When ordered Ba0.5Ca2.5GaO [I4/mmm] is calculated with PBEsol (remark: doubtful: the cell and its end members may not have kept one structure), the energy of mixing ΔE_mix (reference states: Ca3GaO and Ba3GaO, both in space group Pm-3m) is 25.28 meV per atom.